{"compound": "single Mo adatom on Ru(0001) with Bi in a quarter of its top layer", "method": "transition-state theory on RPBE", "remark": "not checked against measurements; the adatom is metastable, as it's lower once it enters or rearranges the surface; the clean slab's structure differs between functionals; the added element's arrangement is assumed; the prefactor is assumed, and may be tenfold off", "exchange rate per path with a surface atom at 25 °C [s⁻¹]": 0.0048, "exchange rate per path with a surface atom at 100 °C [s⁻¹]": 6.6, "exchange rate per path with a surface atom at 250 °C [s⁻¹]": 27000, "exchange rate per path with a surface atom at 400 °C [s⁻¹]": 2.8e+06}
{"compound": "a single Ru adatom on one layer of pseudomorphic Pd on Mo(110)", "method": "transition-state theory on PBEsol with r2SCAN+rVV10's prefactor", "remark": "not checked against measurements; the added element's arrangement is assumed; the prefactor is assumed, and may be tenfold off", "exchange rate per path with a surface atom at 25 °C [s⁻¹]": 17, "exchange rate per path with a surface atom at 100 °C [s⁻¹]": 3100, "exchange rate per path with a surface atom at 250 °C [s⁻¹]": 1.1e+06, "exchange rate per path with a surface atom at 400 °C [s⁻¹]": 3.1e+07}
{"compound": "Ir/Cu(100) (single adatom, 1.5% biaxial tensile strain)", "method": "transition-state theory on RPBE with r2SCAN+rVV10's prefactor", "remark": "not checked against measurements; the prefactor is assumed, and may be tenfold off", "exchange rate per path with a surface atom at 25 °C [s⁻¹]": 100000, "exchange rate per path with a surface atom at 100 °C [s⁻¹]": 3.2e+06, "exchange rate per path with a surface atom at 250 °C [s⁻¹]": 1.7e+08, "exchange rate per path with a surface atom at 400 °C [s⁻¹]": 1.5e+09}
{"compound": "single Mo adatom on Ta(110) with Zn in a quarter of its top layer", "method": "transition-state theory on r2SCAN+rVV10", "remark": "not checked against measurements; the added element's arrangement is assumed; the prefactor is assumed, and may be tenfold off", "exchange rate per path with a surface atom at 25 °C [s⁻¹]": 1.2e-06, "exchange rate per path with a surface atom at 100 °C [s⁻¹]": 0.0073, "exchange rate per path with a surface atom at 250 °C [s⁻¹]": 140, "exchange rate per path with a surface atom at 400 °C [s⁻¹]": 34000}
{"compound": "a single Ru adatom on W(110) with Sb in a quarter of its top layer", "method": "transition-state theory on PBEsol with r2SCAN+rVV10's prefactor", "remark": "not checked against measurements; the adatom is metastable, as it's lower once it enters or rearranges the surface; the adatom is partly embedded, or the surface buckles under it; the added element's arrangement is assumed; the prefactor is assumed, and may be tenfold off", "exchange rate per path with a surface atom at 25 °C [s⁻¹]": 1.1e+10, "exchange rate per path with a surface atom at 100 °C [s⁻¹]": 3.2e+10, "exchange rate per path with a surface atom at 250 °C [s⁻¹]": 1.1e+11}
{"compound": "single Mo adatom on Co(0001) with Pt in a quarter of its top layer", "method": "transition-state theory on RPBE", "remark": "not checked against measurements; functionals disagree on its spin; the added element's arrangement is assumed; the prefactor is assumed, and may be tenfold off", "exchange rate per path with a surface atom at 25 °C [s⁻¹]": 1.3e-08, "exchange rate per path with a surface atom at 100 °C [s⁻¹]": 0.00019, "exchange rate per path with a surface atom at 250 °C [s⁻¹]": 11, "exchange rate per path with a surface atom at 400 °C [s⁻¹]": 5000}
{"compound": "a single Cu adatom on Al(111)", "method": "transition-state theory on r2SCAN+rVV10", "remark": "this method missed its lab check on barriers; the prefactor is assumed, and may be tenfold off", "exchange rate per path with a surface atom at 25 °C [s⁻¹]": 1100, "exchange rate per path with a surface atom at 100 °C [s⁻¹]": 81000, "exchange rate per path with a surface atom at 250 °C [s⁻¹]": 1.1e+07, "exchange rate per path with a surface atom at 400 °C [s⁻¹]": 1.8e+08}
{"compound": "single Ni atom adsorbed on Ni(100)", "method": "transition-state theory on r2SCAN+rVV10 with RPBE's prefactor", "remark": "this method missed its lab check on barriers; the prefactor is assumed, and may be tenfold off", "exchange rate per path with a surface atom at 25 °C [s⁻¹]": 3.9e-08, "exchange rate per path with a surface atom at 100 °C [s⁻¹]": 0.00040, "exchange rate per path with a surface atom at 250 °C [s⁻¹]": 15, "exchange rate per path with a surface atom at 400 °C [s⁻¹]": 5100}
{"compound": "one Rh adatom on Rh(111) with substitutional Bi at x = 0.25 in the first atomic layer", "method": "transition-state theory on r2SCAN+rVV10 with PBEsol's prefactor", "remark": "not checked against measurements; the slab's magnetism may be an artefact; the added element's arrangement is assumed; the prefactor is assumed, and may be tenfold off", "exchange rate per path with a surface atom at 25 °C [s⁻¹]": 55, "exchange rate per path with a surface atom at 100 °C [s⁻¹]": 6200, "exchange rate per path with a surface atom at 250 °C [s⁻¹]": 1.3e+06, "exchange rate per path with a surface atom at 400 °C [s⁻¹]": 2.7e+07}
{"compound": "single Ir atom adsorbed on Ir(100)", "method": "transition-state theory on RPBE with r2SCAN+rVV10's prefactor", "remark": "the same calculation in r2SCAN+rVV10 missed its lab check on barriers; the prefactor is assumed, and may be tenfold off", "exchange rate per path with a surface atom at 25 °C [s⁻¹]": 2300, "exchange rate per path with a surface atom at 100 °C [s⁻¹]": 140000, "exchange rate per path with a surface atom at 250 °C [s⁻¹]": 1.6e+07, "exchange rate per path with a surface atom at 400 °C [s⁻¹]": 2.2e+08}
{"compound": "a single Cu adatom on Pd(100)", "method": "transition-state theory on r2SCAN+rVV10 with PBEsol's prefactor", "remark": "this method missed its lab check on barriers; the slab's magnetism may be an artefact; the prefactor is assumed, and may be tenfold off", "exchange rate per path with a surface atom at 25 °C [s⁻¹]": 0.011, "exchange rate per path with a surface atom at 100 °C [s⁻¹]": 9.2, "exchange rate per path with a surface atom at 250 °C [s⁻¹]": 20000, "exchange rate per path with a surface atom at 400 °C [s⁻¹]": 1.4e+06}